Compound & Space group & Functional & Static refractive index n(0) & Electronic dielectric constant & Optical constant n at 589 nm & Birefringence in the long-wavelength limit & Birefringence Δn at 589 nm & Direct optical absorption onset E$_{onset}$ at 1 μm⁻¹ [eV] \\
\hline
MgGeTe2 & R-3m & r2SCAN+rVV10 shifted to the HSE06 gap & 4.05 & 16.4 & 5.97 & 0.145 & 0.597 & 1.87 \\